Calculated properties

At the DFT (r2SCAN) level, Ti(Hf)-F(i) in baddeleyite-type hafnium dioxide (net charge -1 e) (remark: such values missed their lab check) shows an initial-state ΔBE(O 1s) vs. defect-free crystal (single atom at r = 1.3 Å from defect center) of -0.27 eV, an initial-state ΔBE(O 1s) vs. defect-free crystal (single atom at r = 2.0 Å from defect center) of -0.13 eV, an initial-state ΔBE(O 1s) vs. defect-free crystal (single atom at r = 2.1 Å from defect center) of -0.47 eV, an initial-state ΔBE(O 1s) vs. defect-free crystal (single atom at r = 2.2 Å from defect center) of 0.13 eV, an initial-state ΔBE(O 1s) vs. defect-free crystal (single atom at r = 2.8 Å from defect center) of -0.32 eV and an initial-state ΔBE(O 1s) vs. defect-free crystal (single atom at r = 3.0 Å from defect center) of 0.15 eV. At the DFT (r2SCAN) level, N on O's site next to Si on Hf's site in HfSiO4 [I41/amd] (charge +3) (remark: such values missed their lab check) shows an initial-state ΔBE(O 1s) vs. defect-free crystal (single atom at r = 1.9 Å from defect center) of 3.46 eV, an initial-state ΔBE(O 1s) vs. defect-free crystal (single atom at r = 2.1 Å from defect center) of 2.87 eV, an initial-state ΔBE(O 1s) vs. defect-free crystal (single atom at r = 2.2 Å from defect center) of 1.66 eV, an initial-state ΔBE(O 1s) vs. defect-free crystal (single atom at r = 2.3 Å from defect center) of 1.98 eV, an initial-state ΔBE(O 1s) vs. defect-free crystal (single atom at r = 2.6 Å from defect center) of -0.08 eV and an initial-state ΔBE(O 1s) vs. defect-free crystal (single atom at r = 2.7 Å from defect center) of 1.45 eV. According to DFT (r2SCAN), F(O)-V(Zr) in zircon (ZrSiO4) (net charge -3 e) (remark: such values missed their lab check) has an initial-state O 1s BE shift vs. the perfect crystal (avg. of 3 atoms, 3.5 Å from defect center) of -0.43 eV. At the DFT (r2SCAN) level, Mg(Hf)-Ta(Hf) in HfZrO4 (HZO) [Pc] (polar orthorhombic phase, alternating Hf/Zr (001) layers, charge state -1) (remark: such values missed their lab check) shows an O 1s BE shift vs. defect-free bulk in the initial-state approximation (single atom 3.9 Å from the defect centre, higher-valued of 2 environments at this distance) of -0.03 eV and an initial-state ΔBE(O 1s) vs. defect-free crystal (single atom at r = 4.1 Å from defect center) of -0.54 eV. At the DFT (r2SCAN) level, Al(La)-Hf(La) in hexagonal lanthanum(III) oxide (net charge +1 e) (remark: such values missed their lab check) shows an initial-state ΔBE(O 1s) vs. defect-free crystal (single atom at r = 0.9 Å from defect center) of 0.41 eV, an initial-state ΔBE(O 1s) vs. defect-free crystal (single atom at r = 2.2 Å from defect center) of -0.11 eV, an initial-state O 1s BE shift vs. the perfect crystal (avg. of 2 atoms, 2.6 Å from defect center) of 0.31 eV, an initial-state O 1s BE shift vs. the perfect crystal (avg. of 2 atoms, 2.9 Å from defect center) of 0.23 eV, an initial-state O 1s BE shift vs. the perfect crystal (avg. of 2 atoms, 3.0 Å from defect center) of 0.38 eV and an initial-state ΔBE(O 1s) vs. defect-free crystal (single atom at r = 3.8 Å from defect center) of 0.49 eV. At the DFT (r2SCAN) level, Y(Zr)-V(O) in baddeleyite (zirconium oxide) (+1 charge state, on the oxygen site with 3 zirconium neighbors between 2.05 and 2.16 Å) (remark: such values missed their lab check) shows an initial-state ΔBE(O 1s) vs. defect-free crystal (single atom at r = 4.6 Å from defect center) of 0.41 eV and an initial-state ΔBE(O 1s) vs. defect-free crystal (single atom at r = 5.2 Å from defect center) of 0.60 eV. At the DFT (r2SCAN) level, Na(Mg)-H(i) in MgO (magnesia) (net charge 0 e) (remark: such values missed their lab check) shows an initial-state ΔBE(O 1s) vs. defect-free crystal (single atom at r = 1.6 Å from defect center) of 2.35 eV, an initial-state O 1s BE shift vs. the perfect crystal (avg. of 2 atoms, 2.1 Å from defect center) of -0.21 eV, an initial-state O 1s BE shift vs. the perfect crystal (avg. of 2 atoms, 2.5 Å from defect center) of -0.43 eV, an initial-state ΔBE(O 1s) vs. defect-free crystal (single atom at r = 2.9 Å from defect center) of -0.52 eV and an initial-state ΔBE(O 1s) vs. defect-free crystal (single atom at r = 3.0 Å from defect center) of 0.20 eV. At the DFT (r2SCAN) level, C(O)-Ti(In) in cubic indium sesquioxide (+1 charge state, on the indium site with 6 oxygen neighbors between 2.13 and 2.23 Å) (remark: such values missed their lab check) shows an initial-state ΔBE(O 1s) vs. defect-free crystal (single atom at r = 1.5 Å from defect center) of 1.60 eV, an initial-state ΔBE(O 1s) vs. defect-free crystal (single atom at r = 2.3 Å from defect center) of 0.77 eV, an initial-state ΔBE(O 1s) vs. defect-free crystal (single atom at r = 2.4 Å from defect center) of 0.46 eV, an initial-state ΔBE(O 1s) vs. defect-free crystal (single atom at r = 2.5 Å from defect center) of 0.44 eV, an initial-state ΔBE(O 1s) vs. defect-free crystal (single atom at r = 2.9 Å from defect center) of 0.59 eV and an initial-state ΔBE(O 1s) vs. defect-free crystal (single atom at r = 3.7 Å from defect center) of 0.43 eV. According to DFT (r2SCAN), Cl on O's site next to Mg on Al's site in alpha-Al2O3 [R-3c] (charge 0) (remark: such values missed their lab check) has an initial-state ΔBE(O 1s) vs. defect-free crystal (single atom at r = 3.6 Å from defect center) of 0.11 eV, an initial-state ΔBE(O 1s) vs. defect-free crystal (single atom at r = 3.8 Å from defect center) of 0.15 eV, an initial-state ΔBE(O 1s) vs. defect-free crystal (single atom at r = 4.7 Å from defect center) of 0.34 eV and an initial-state ΔBE(O 1s) vs. defect-free crystal (single atom at r = 5.0 Å from defect center) of -0.23 eV. At the DFT (r2SCAN) level, B on Be's site next to Li on Be's site in wurtzite BeO [P63mc] (charge 0) (remark: such values missed their lab check) shows an O 1s BE shift vs. defect-free bulk in the initial-state approximation (single atom 3.0 Å from the defect centre, higher-valued of 2 environments at this distance) of -0.05 eV. According to DFT (r2SCAN), Mg(Al)-V(O) in rhombohedral lanthanum aluminum oxide [R-3c] (net charge +1 e) (remark: such values missed their lab check) has an initial-state O 1s core-level binding energy shift relative to the pristine crystal, averaged over 2 atoms at 2.1 Å from the defect center (lower value of 2 inequivalent site types at that distance) of -0.06 eV, an initial-state ΔE_B(O 1s) w.r.t. perfect crystal (avg. of 2 atoms at r = 2.1 Å from defect center, higher-valued of 2 site types at this r) of 0.01 eV, an initial-state ΔBE(O 1s) vs. defect-free crystal (single atom at r = 2.9 Å from defect center) of -0.10 eV, an initial-state ΔBE(O 1s) vs. defect-free crystal (single atom at r = 3.2 Å from defect center) of 0.41 eV, an initial-state O 1s ΔBE referenced to the defect-free host (1 atom, distance to defect center 3.3 Å, algebraic minimum over 2 nonequivalent sites at that distance) of 0.39 eV and an O 1s BE shift vs. defect-free bulk in the initial-state approximation (single atom 3.3 Å from the defect centre, higher-valued of 2 environments at this distance) of 0.47 eV. According to DFT (r2SCAN), Li(Ga)-V(O) in β-gallia [C2/m] (defect charge 0, 3-fold O site (O–Ga 1.84–1.94 Å) and 4-fold Ga site (Ga–O 1.84–1.87 Å)) (remark: such values missed their lab check) has an initial-state ΔBE(O 1s) vs. defect-free crystal (single atom at r = 4.0 Å from defect center) of -0.11 eV and an initial-state ΔBE(O 1s) vs. defect-free crystal (single atom at r = 4.1 Å from defect center) of -0.08 eV.